Simulation summary

BaPt2Ge2 in C2/m by r2SCAN -> Bader volume averaged over Ba sites 27.4 Å^3, Bader volume averaged over Pt sites 23.6 Å^3, Bader volume averaged over Ge sites 20.6 Å^3
SbP2O6F2 in P-3 by r2SCAN+rVV10 -> average net Bader charge per Sb atom 2.68 e, average net Bader charge per P atom 3.90 e, average net Bader charge per O atom -1.47 e, average net Bader charge per F atom -0.82 e
Ti4Ir5In in P4/mmm by r2SCAN -> unscreened intraband plasma energy 4.70 eV, minimum unscreened ħω_p over polarizations 1.17 eV, lowest plasmon frequency 12.51 eV, solar absorptance at zero transmittance 44 %, daylight transmittance of a 10 nm film 20 %, hyperbolic bandwidth 0.00 eV
KPd2Se3 in R-3m by r2SCAN+rVV10 -> potassium 3p occupation number per atom 6.0, occupied K 3p band center relative to the valence band maximum -13.80 eV, palladium 4d occupation number per atom 8.9, occupied Pd 4d band center relative to the valence band maximum -2.62 eV, selenium 4p occupation number per atom 4.5, occupied Se 4p band center relative to the valence band maximum -2.59 eV
Sc2VMoO6 in R3 by r2SCAN+U -> Neel temperature 95 K, magnetic transition temperature from mean-field theory (MFT) 133 K, Curie–Weiss temperature -42 K, bandwidth of spin-wave excitations 43 meV, spin-wave velocity vsw (maximum) 8.6 km s⁻¹, min. magnon speed 6.9 km s⁻¹
C26H40O2 in P-1 by r2SCAN+rVV10 -> shortest C–H distance 1.08 Å, shortest C–O distance 1.35 Å, dNN(C–C) 1.37 Å
Pt2Cu3Zn6 in P1 by r2SCAN -> Re(ε) at 633 nm -14, imaginary dielectric function ε2(633 nm) 12
CrTe5 in P2/m by HSE06 -> calculated energy band gap 0.00 eV
Pt12ZnGa3 in P4/mmm by r2SCAN -> Bader volume averaged over Pt sites 16.5 Å^3, Bader volume averaged over Zn sites 9.8 Å^3, Bader volume averaged over Ga sites 10.2 Å^3
Ba2In in I4/mmm by r2SCAN -> C11 30.2 GPa, C12 10.8 GPa, C13 9.5 GPa, C33 16.0 GPa, C44 7.9 GPa, C66 16.1 GPa
YSc2Cu4Si4 in Immm by r2SCAN -> average interband ε₂ between 800 and 2500 nm 20
BiNi2SnO6 in R3, Mössbauer signal from 119Sn nuclei by r2SCAN -> δ(Sn) relative to CaSnO3 or SnO2 0.34 mm/s, QS(Sn) -0.32 mm/s, principal component of the electric field gradient at the tin site 3.92 ×10²¹ V/m², Sn quadrupolar asymmetry parameter ηQ 0.00